When Cd(VO)2(PO4)2 [Fdd2] is calculated with r2SCAN+U, the B/G is 1.81, the compressional wave velocity is 7.19 km/s, the transverse elastic wave velocity v_t is 4.05 km/s, the average elastic wave velocity v_m is 4.51 km/s, the Debye temperature T_D is 605 K and the minimum lattice thermal conductivity κ_min is 1.7 W m-1 K-1.